crystal; space group; system; theory; remark; result
atomic F adlayer on the Al-terminated RuAl(100) surface; -; θ_F = 5.6 atoms/nm²; r2SCAN+rVV10 on rescaled rev-vdW-DF2 geometries; "the same calculation in rev-vdW-DF2 missed its lab check on pure metals; has an imaginary mode, so a lower structure may lie near"; mean adsorption energy per F atom (F taken from gaseous HF minus ½ H2, negative if exothermic) -1.96 eV
bare gold (111) substrate; -; band of the symmetric Si-C stretch of CH3 bonded to Si (one mode per cell) at the reacting site after the step SiMe3(NMe2) → SiMe3* + NMe2*, cell covering 1.2 square nanometres; rev-vdW-DF2; "the real surface's full reconstruction is left out; the product may have lower forms"; mean length of the stretching bonds 1.884 Å
polar orthorhombic (Pca21) HfO2 with La on 12.5% of the cation sites and compensating vacancies on 3.12% of the O sites; -; clamped to the polar phase's (001) plane at -2% biaxial strain, in its own lowest orientation, one quasi-random Hf28La4O62 cell; r2SCAN+rVV10; -; "volume per cation site 34.23 Å³; mean in-plane stress (positive if tensile) -2.8 GPa"
adsorbate-free Re(0001) surface; -; ordered monolayer of the amine C8H19N (R-NH2 → RNH2*, R = octyl), coverage 3.81 molecules nm⁻², 1 per surface cell; optB88-vdW on rev-vdW-DF2 geometries; "not checked against measurements; noisy by about 0.05 eV"; work function of the uncoated surface 5.27 eV
fluorinated β-Ga2O3(010), with 11.6 F per nm²; -; ligand transfer F* + SiCl(CH3)3 → Cl* + SiF(CH3)3, which hands Cl to a top Ga atom (originally bonded to 3 F and 2 O), 1.37 nm² cell; rev-vdW-DF2//r2SCAN+rVV10; "not checked against measurements; the surface is metastable, as it has a lower form"; "adsorption energy before reaction (negative if bound) -0.83 eV; reaction energy (from the separated reactants to the separated products) -0.74 eV; reaction energy (from the separated reactants to the adsorbed products, before desorption) -1.42 eV; desorption energy of the gaseous product 0.68 eV"
(Si, C)-codoped zb-AlN (Si on 4.17% of cation sites, C on 4.17% of anion sites); -; fully relaxed, single Al₄₆Si₂C₂N₄₆ SQS; HSE06 on r2SCAN+rVV10 geometries; this method missed its lab check; calculated band gap (counting any defect levels) 3.67 eV
pre-reaction complex of the gas-phase protolysis NbCl₄F + HF → NbCl₃F₂ + HCl; -; singlet spin state; ωB97X-D3(BJ); -; "Nb-Cl distance (bond that the reaction breaks) 2.35 Å; Nb-Cl Mayer bond order (bond that the reaction breaks) 0.99; H-F distance (bond that the reaction breaks) 0.94 Å; H-F Mayer bond order (bond that the reaction breaks) 0.90; Nb-F distance (bond that the reaction forms) 2.46 Å; Nb-F Mayer bond order (bond that the reaction forms) 0.22"
columbium carbide (NbC); Fm3̄m; vacancy-assisted manganese migration, occupying the Nb lattice site, associated with a missing Nb atom; PBEsol on r2SCAN geometries; "not checked against measurements; the ideal crystal is unstable in this method; activation energies built on it missed their lab check"; "migration barrier (in all three dimensions) 4.52 eV; top of the highest hop in which the guest moves (above the lowest guest-vacancy pair) 2.39 eV"
otherwise H-covered Si(001)-2×1; -; gain peak (mostly the symmetric Ge-H stretch of GeH2 bonded to two Ge) in the infrared difference spectrum (after less before, reacting groups only, field normal to the surface, 20 cm-1 line width) of the step Ge2H6(g) → Ge2H5* + H* (at the two atoms of one dimer (bare Ge and bare Ge)), 2.4 nm² cell; r2SCAN+rVV10; the product may have lower forms; harmonic wavenumber 2106 cm-1
InGaZnO₄ (amorphous, low density, 5.53 g/cm³); -; "O atom (neighbours Zn at 1.83 Å (which has 3 O), Ga at 1.84 Å (4 O), In at 2.15 Å (6 O); 3.07 Å from the defect) at an O vacancy (charge +2; the missing O was bonded to 1 Ga and 3 Zn; nearest metals Ga at 2.3 Å, Zn at 2.6 Å, Zn at 3.1 Å, Zn at 3.5 Å and Ga at 3.6 Å), convolved with a 1 eV broadening function, energies calibrated on the observed peak of ZnO"; LAK with a full core hole on r2SCAN geometries; "not checked against measurements; a learned potential made the glass"; "peak cross-section of the O K-edge absorption (1st of 2 peaks) 0.91 Mb; peak cross-section of the O K-edge absorption (2nd of 2 peaks) 0.95 Mb"
α-cristobalite SiO₂(101) slab with single (Q3) silanols at a coverage of 4.9 nm⁻²; -; "surface O atom (bonded to Si, and to Sb of the adsorbate; 0.4 Å below the adsorbate-free surface's top heavy atom) beside the adsorbed product of the step O-H* + SbI3 → O-SbI2* + HI, coverage = 0.61/nm2"; r2SCAN on r2SCAN+rVV10 geometries; the product may have lower forms; Bader charge of O (ground state) -1.47 e
a single Co adatom on two layers of pseudomorphic Pt on Ir(111); -; -; r2SCAN+rVV10; the added element's arrangement is assumed; "distance to the nearest Pt atom (at its lowest site) 2.44 Å; height above the clean surface's outermost atom (at its lowest site) 1.91 Å; Bader charge (at its lowest site) 0.67 e; magnitude of its Hirshfeld spin moment (at its lowest site) 2.48 μB; energy in the hcp hollow less that in the fcc hollow 0.020 eV"
N/Mo(100) at a coverage of 7.6 atoms/nm²; -; recoil ejection of Mo from the surface, Mo launched straight out along the surface normal, E_recoil = 7.991 eV, 9×Mo-Mo + 4×Mo-N bonds, 0.35 Å under the highest atom, A = 0.79 nm², T = 0 K, one run; r2SCAN molecular dynamics; -; "magnetic moment within the Mo's atomic spheres (at 155.66 fs) 4.53 μB; magnetic moment within the Mo's atomic spheres (at 197.76 fs) 4.55 μB"
ZnF₂ (110); -; reaction Zn* + F* + Hdmae(g) → Zn(dmae)* + HF(g) (dmae = 2-dimethylaminoethoxide) at a top Zn atom (originally bonded to 5 F), simulation cell with a 1.65 nm² cross-section parallel to the surface; ωB97M-V//r2SCAN+rVV10; not checked against measurements; reaction energy of the ligand's uptake -1.23 eV
amorphous In-Ga-Zn-O (In:Ga:Zn = 1:2:1); -; "O atom (bonded to 2 In and 2 Zn; 2.60 Å from the defect) at an O vacancy (charge 0; the missing O was bonded to 1 In and 2 Ga; nearest metals Ga at 1.5 Å, Ga at 1.8 Å, In at 2.9 Å, In at 2.9 Å and Zn at 3.2 Å)"; LAK on r2SCAN geometries; "such values missed their lab check; a learned potential made the glass"; quadrupole coupling C_Q of ¹⁷O 2.44 MHz
Si–O bond-breaking reaction of HF with the aluminum silicate cluster SiF₃-OAl(OH)₂(H₂O) in water; -; 3 additional explicit H₂O, etchant at 1 mol L⁻¹, associative reaction path; PBE0-D3(BJ)/SMD//B3LYP-D4; "this method missed its lab check; includes the metal's uptake of water; the metal may hold too few waters; forms with a further bridge, which can be much lower, were left out"; "Gibbs energy of the third intermediate relative to the separated reactants (adduct, 25 °C) -12.9 kJ/mol; Gibbs energy of the fourth intermediate relative to the separated reactants (adduct, 25 °C) -12.7 kJ/mol; Gibbs energy of the fifth transition state relative to the separated reactants (Si-O breaks, 25 °C) 25.9 kJ/mol; Gibbs energy of the product complex relative to the separated reactants (25 °C) -5.7 kJ/mol"